Simulation summary

| Formula | Space group | Functional | Bulk modulus [GPa] |
|---|---|---|---|
| Mn4Zr3HfSi4 | No. 6 | r2SCAN meta-GGA | 130 |
| Nb10O23 | No. 12 | r2SCAN meta-GGA | 184 |
| Al3CrO6 | R3 | r2SCAN meta-GGA | 251 |
| Ca5O13P3 | No. 176 | r2SCAN meta-GGA | 91 |